First-principles data

Crystal, Case, Method, Remark, Excess specific resistance relative to the clean boundary [fΩ m²], Specific resistance [fΩ m²], 1 − T̄ (T̄ = mean electron transmission probability) [%], Specific Landauer conductance (per unit area) [×10¹⁵ S/m²]
Al-decorated (11-22)[1-100] symmetric tilt grain boundary in hcp Ru, "substituting for Ru, 1.06 solute atoms per nm²", r²SCAN + Landauer transport, this method missed its lab check on pure metals' clean boundaries; may not be converged, 0.094, 0.486, 45.0, 0.9254